According to r2SCAN meta-GGA, Ir4Mn (C2/m) has a DOS within ~0.4 eV of E$_{F}$ of 0.800 states/eV per atom and a largest local magnetic moment (spin contribution) of 3.552 Bohr magnetons. At the AM05 level, YMnTiSn$_{2}$ intermetallic (I$\bar{4}$m2, No. 119) (remark: doubtful) shows a total magnetic moment per atom of 0.29 μB/atom. At the DFT (PBEsol) level, Hf6SnBi2 (P-62m) (P-62m order with 42% unlike pairs) shows a heat of formation of -0.18 eV per atom. According to MACE-MPA-0 (machine-learned potential), the barium lead silver oxide BaPb$_{2}$Ag$_{3}$O$_{6}$ (C2/m, No. 12) has a heat of formation of -0.97 eV per atom. At the PET-MAD-S 1.6 (machine-learned potential) level, BaCaAg$_{2}$Te$_{2}$F$_{2}$ (P4mm, No. 99) shows a heat of formation of -2.14 eV per atom. At the HSE06 hybrid DFT level, ZnCdSi$_{2}$As$_{4}$ (I$\bar{4}$, No. 82) (remark: without LO-TO splitting) shows a highest phonon wavenumber at q = 0 (without LO–TO splitting) of 403 cm-1. At the PBEsol+DMFT level, the rubidium lead rhodium fluoride RbPbRhF$_{6}$ (F$\bar{4}$3m, No. 216) shows a maximum long-time d-shell magnetic moment in the paramagnetic phase of 0.016 Bohr magnetons and a maximum equal-time d-shell moment of 0.814 Bohr magnetons. According to DFT (PBEsol), the magnesium cadmium mercury telluride MgCd$_{2}$Hg$_{2}$Te$_{5}$ (Imm2, No. 44) (remark: doubtful: the gap is so narrow that the bands may be inverted) has an electron effective mass of 0.03 mₑ.